Task: estimate the r²SCAN+D3(BJ) result for Sn2SeO3 (R-3m).
Answer: volume 17 Å^3/atom

Q: What does PET-OMAD-S (machine-learned potential) give for ordered In<sub>0.5</sub>Al<sub>0.5</sub>P (Pmn2<sub>1</sub>, #31)?
A: The volume is 23 Å^3/atom.

Task: estimate the r²SCAN result for Cu<sub>3</sub>SSe<sub>3</sub>Ta (R3m, #160).
Answer: volume 22 Å^3/atom

Q: What does SevenNet-l3i5 (machine-learned potential) give for InN<sub>3</sub>ScY (I4mm, #107)?
A: The volume is 13 Å^3/atom.

Task: estimate the PET-OMAD-S (machine-learned potential) result for In₃GaAlSb₅ (Pm, #6).
Answer: volume 32 Å^3/atom